First-principles data

Calculations on AuAsS in Pca21, no. 29 with rev-vdW-DF2 yield a density of 7.61 g/cm³ and an energy above competing phases of 8 meV/atom.

With r2SCAN meta-GGA, we obtain for TaB in Cmcm a density of 14.19 g/cm³, an energy above competing phases of -69 meV/atom, a cohesive energy of 7.91 eV/atom and a states at Fermi level of 0.20 per eV per atom. When it is measured, the density is 14.19 g/cm³ (orthorhombic, theoretical density).

With r2SCAN meta-GGA, we obtain for La2Pd3Cu2 in Cmcm, no. 63 a density of 8.48 g/cm³, an energy above competing phases of 58 meV/atom, a cohesive energy of 4.57 eV/atom and a states at Fermi level of 0.41 per eV per atom.

Calculations on W2O5 (tungsten pentoxide) in P2/m, no. 10 with r2SCAN+U yield a density of 7.89 g/cm³, an energy above competing phases of 46 meV/atom and a states at Fermi level of 0.13 per eV per atom.

Calculations on SrPtZn in Pnma, no. 62 with r2SCAN meta-GGA yield a density of 8.86 g/cm³, an energy above competing phases of 6 meV/atom, a cohesive energy of 3.75 eV/atom and a states at Fermi level of 0.30 per eV per atom.

With r2SCAN meta-GGA, we obtain for Cs2Li2SiO4 in P-1, no. 2 a density of 4.30 g/cm³, an energy above competing phases of -24 meV/atom and a cohesive energy of 4.66 eV/atom.

Calculations on Cu2ZnGeTe2S2 in C2 with r2SCAN+rVV10 yield a density of 5.46 g/cm³, an energy above competing phases of 56 meV/atom and a cohesive energy of 3.48 eV/atom.

Calculations on half-Heusler LuPdSb with r2SCAN meta-GGA yield a density of 9.79 g/cm³, an energy above competing phases of -171 meV/atom and a cohesive energy of 4.81 eV/atom.

Calculations on MgZnPN3 in Cc, no. 9 with r2SCAN+rVV10 yield a density of 4.26 g/cm³, an energy above competing phases of 1 meV/atom and a cohesive energy of 4.46 eV/atom.

With r2SCAN+rVV10, we obtain for Ag2CdSiTe2Se2 in C2, no. 5 a density of 5.73 g/cm³, an energy above competing phases of 60 meV/atom and a cohesive energy of 3.15 eV/atom.

Calculations on Nb2Se3 in P21/m, no. 11 with r2SCAN+rVV10 yield a density of 6.93 g/cm³, an energy above competing phases of 29 meV/atom, a cohesive energy of 5.35 eV/atom and a states at Fermi level of 0.40 per eV per atom. As measured, it has a density of 7.012 g/cm³ (Mo2S3 type, X-ray density, X-ray diffraction).

With r2SCAN+rVV10, we obtain for La5SbTe4 in R-3m, no. 166 a density of 6.49 g/cm³, an energy above competing phases of 5 meV/atom, a cohesive energy of 5.19 eV/atom and a states at Fermi level of 0.62 per eV per atom.

Calculations on Ti2InN in P63/mmc with r2SCAN meta-GGA yield a density of 6.52 g/cm³, an energy above competing phases of -39 meV/atom, a cohesive energy of 5.35 eV/atom and a states at Fermi level of 0.54 per eV per atom. Experiment gives Ti2InN (P63/mmc) a density of 6.54 g/cm³ (theoretical density from lattice parameters).

With r2SCAN+D4, we obtain for IrBi3 in Pnma, no. 62 a density of 12.36 g/cm³, an energy above competing phases of 83 meV/atom and a states at Fermi level of 0.55 per eV per atom.

With r2SCAN meta-GGA, we obtain for NaPbF3 in Pna21, no. 33 a density of 6.24 g/cm³ and a cohesive energy of 4.00 eV/atom.

Calculations on PrSbTe in P4/nmm, no. 129 with DFT (PBEsol) yield a density of 7.38 g/cm³, an energy above competing phases of -109 meV/atom and a states at Fermi level of 0.23 per eV per atom.

Calculations on Ca5PN5 in Pbcm, no. 57 with r2SCAN meta-GGA yield a density of 3.13 g/cm³, an energy above competing phases of -32 meV/atom and a cohesive energy of 4.62 eV/atom.

Calculations on Ti4Rh3 in I4/mmm, no. 139 with r2SCAN meta-GGA yield a density of 7.92 g/cm³, an energy above competing phases of 26 meV/atom, a cohesive energy of 5.73 eV/atom and a states at Fermi level of 0.98 per eV per atom.

Calculations on NaAuIn2 in Cmcm with optB86b-vdW yield a density of 7.99 g/cm³, an energy above competing phases of -32 meV/atom and a states at Fermi level of 0.35 per eV per atom.

Calculations on 3R-calcium digermanide in R-3m, no. 166 with r2SCAN meta-GGA yield a density of 4.29 g/cm³, an energy above competing phases of -47 meV/atom, a cohesive energy of 3.84 eV/atom and a states at Fermi level of 0.15 per eV per atom.

With r2SCAN meta-GGA, we obtain for IrCu in P4/nmm, no. 129 a density of 16.38 g/cm³, an energy above competing phases of 56 meV/atom, a cohesive energy of 5.45 eV/atom and a states at Fermi level of 0.65 per eV per atom.

With r2SCAN meta-GGA, we obtain for ZnGa10O16 in R3m, no. 160 a density of 6.04 g/cm³, an energy above competing phases of 23 meV/atom and a cohesive energy of 4.83 eV/atom.

Calculations on cubic Laves phase LuCo2 in Fd-3m with r2SCAN meta-GGA yield a density of 11.09 g/cm³, an energy above competing phases of -22 meV/atom, a cohesive energy of 4.79 eV/atom and a states at Fermi level of 1.10 per eV per atom.

Calculations on Ni3Cu13 in C2/m, no. 12 with r2SCAN meta-GGA yield a density of 9.31 g/cm³, an energy above competing phases of 15 meV/atom, a cohesive energy of 4.01 eV/atom and a states at Fermi level of 0.40 per eV per atom.